* bare Ir(111), surface Ir atom (bonded to H and 9 Ir; level with the adsorbate-free surface's top heavy atom; one of 2 alike) beside reacted SiHMe3 (split into C3H9Si (on Ir) and H (on Ir)), coverage 0.98 per nm²: r2SCAN ΔSCF on r2SCAN+rVV10 geometries (remark: its lab check passed, but had no case like this; other products may be lower) Ir 4f7/2 XPS peak position on a Fermi-referenced binding-energy scale calibrated with one measured line 60.31 eV, Ir 4f7/2 BE shift from the substrate signal -0.50 eV, ΔBE_initial(Ir 4f7/2) vs. substrate peak -0.50 eV, Ir 4f7/2 final-state shift vs. the substrate line 0.00 eV